DFT results

r2SCAN on HSE06 geometries gives a F-on-O substitution complexed with H in an interstitial position in alpha-quartz SiO2 (charge -1, spin 1/2, about C1 symmetry, nucleus: O with 2 Si at 1.60 to 1.66 Å, 1.66 Å from the atom with the most spin) (remark: this charge is never the stable one; in a test radical the isotropic part was over 25% off the all-electron value) an isotropic hyperfine parameter a for ¹⁷O of -58.0 MHz and an axial component of the ¹⁷O hyperfine tensor, (A∥ − A_iso)/2 of -14.3 MHz.
HSE06 gives Ru on Hf's site in monoclinic HfO2 [P21/c] (charge -3, spin 1/2, about C1 symmetry, nucleus: O with 3 Hf at 2.04 to 2.13 Å, 3.14 Å from the atom with the most spin) (remark: this charge is never the stable one) an isotropic hyperfine parameter a for ¹⁷O of -2.41 MHz, an axial component of the ¹⁷O hyperfine tensor, (A∥ − A_iso)/2 of -0.59 MHz, a site spin magnetisation (Voronoi-cell integration) of 0.005 electrons and a net p-electron spin within the atom's projector augmented-wave sphere of 0.001 electrons.